Computed values

Q: What does GGA-PBEsol give for the neutral point defect Nᵢ in ordered W₀.₁₂₅Mo₀.₈₇₅N [Pmm2, No. 25] (32 atoms per supercell)?
A: The density of states within about 0.4 eV of the Fermi level is 0.373 states/eV per atom.